Hf4InC2Se [P-6m2]; r2SCAN; atomic volume 16.7 Å^3/atom
dolerophanite (copper oxysulfate); r2SCAN (remark: elastically unstable); ρ_calc 4.17 g/cm³; vs experiment: density 4.171 g/cm³ (dolerophanite, 298 K, X-ray density, X-ray diffraction)
C₁₁H₁₁F₂NO₃ [P2₁]; r2SCAN+rVV10 shifted to the HSE06 gap; long-wavelength limit of the optical refractive index n∞ 1.67; high-frequency dielectric constant ε∞ 2.78; n at 589 nm 1.70; birefringence Δn at long wavelengths 0.155; refractive-index anisotropy at 589 nm 0.179; Abbe coefficient 29
VSr₂S₄ [Pnma]; r2SCAN; Fermi-level DOS projected onto Sr 4d orbitals (per eV per Sr atom) 0.043; Fermi-level DOS projected onto V 3d orbitals (per eV per V atom) 1.15; Fermi-level DOS projected onto S 3p orbitals (per eV per S atom) 0.11
ThK₂Te₃O₁₂ [Pnma]; r2SCAN; average Bader volume of K 20.4 Å3; average Bader volume of Th 16.7 Å3; average Bader volume of Te 8.6 Å3; average Bader volume of O 14.9 Å3
C8H12MgN2O8 [P21/c]; r2SCAN+rVV10; minimum H–O interatomic distance 0.98 Å; minimum H–C interatomic distance 1.08 Å; minimum C–O interatomic distance 1.25 Å; minimum N–C interatomic distance 1.33 Å; minimum Mg–O interatomic distance 2.05 Å
Np₂AcK₃Te₆ [C2/m]; r2SCAN+rVV10 shifted to the HSE06 gap; long-wavelength limit of the optical refractive index n∞ 2.42; high-frequency dielectric constant ε∞ 5.85; n at 589 nm 2.84; birefringence Δn at long wavelengths 0.246; refractive-index anisotropy at 589 nm 0.752; direct absorption onset at α = 1 μm⁻¹ 2.12 eV
La5YIn4 [P4/mmm]; r2SCAN; magnetic moment 0.00 μB per atom
Ba2Pd4AuGa3 [P-4m2]; r2SCAN; lightness in the CIE L*a*b* color space 79; a* 3; b* coordinate in CIELAB colour space 8; C* value in CIELAB color space 8
PdAsO₄·H₂O [C2/c]; r2SCAN; calculated Eg 1.30 eV
K2NaTlF6 [Fm-3m]; r2SCAN; number of electrons in occupied 2p states per F atom 5.7; occupied F 2p band centre relative to the VBM -1.12 eV
Zn₃AgMg₂ [Fmmm]; r2SCAN; Drude plasma energy ħΩ_p 7.06 eV; root mean square (RMS) electron velocity on the Fermi surface 11.6 ×10⁵ m/s; interconnect figure of merit ρλ 11.8 ×10⁻¹⁶ Ω m²; minimum plasma frequency 6.94 eV; maximum plasma energy ħω_p 7.12 eV; resistivity × MFP along the best axis 11.4 ×10⁻¹⁶ Ω m²
Ta₅As₄ [I4/m]; r2SCAN (remark: metallic, and in good metals electrons carry most of the heat); electronic thermal conductivity LσT at 300 K (Wiedemann–Franz) 15 W/m·K; bulk modulus divided by modulus of rigidity 1.73; longitudinal elastic wave velocity (vl) 4.51 km/s; shear wave velocity 2.58 km/s; vm 2.86 km/s; θD 322 K; κL,min 0.77 W/m·K
AlLaCa₂O [P4/mmm]; r2SCAN; main component Vzz of the EFG tensor at Ca -2.45 ×10²¹ V/m²; EFG asymmetry (Ca) 0.43; magnitude of e²qQ/h at the Ca site 2.42 MHz; highest-frequency Ca NQR line 0.508 MHz; main component Vzz of the EFG tensor at La -3.77 ×10²¹ V/m²; EFG asymmetry (La) 0.00
NiGeTe [P2₁/c]; r2SCAN; ρλ product along the least favorable axis 49.2 ×10⁻¹⁶ Ω m²
InCrCo₂ Heusler alloy; r2SCAN; number of electrons in occupied 5p states per In atom 2.7; occupied In 5p band center relative to the Fermi level -3.30 eV